Computed values

Task: estimate the DFT (PBEsol) result for ZnGaAlSe2TeS (space group P1).
Answer: formation enthalpy -0.64 eV atom⁻¹

Q: What does r²SCAN+rVV10+SOC give for SrMg6Zn4 (space group P-6m2, No. 187)?
A: The formation enthalpy is -0.13 eV atom⁻¹.